## surface decomposition of CH3CH2CH2CH* to CH3CH2CH2C* + H* on the Si termination of NbSi2(10-12)
r²SCAN+rVV10//rev-vdW-DF2 results
remark: not checked against measurements
energy change of the surface reaction, each species adsorbed on its own: -0.22 eV

## clean (110) facet of W, reaction SiH3(NiPr2) → SiH3* + NiPr2* (SiH3(NiPr2) = (diisopropylamino)silane) at a full inhibitor layer of butanethiol (bound by BuSH → C4H9* + S* + ½ H2; 2.7 per nm²), surface cell area 1.48 nm², p = 10 Pa
transition-state theory on optB88-vdW//r²SCAN+rVV10 results
remark: not checked against measurements; an unconfirmed saddle; the inhibitors move aside, over an unknown barrier; with estimated vibrations
log k (base 10, k in s⁻¹) for the surface reaction from the adsorbed state at 250 °C: -4.5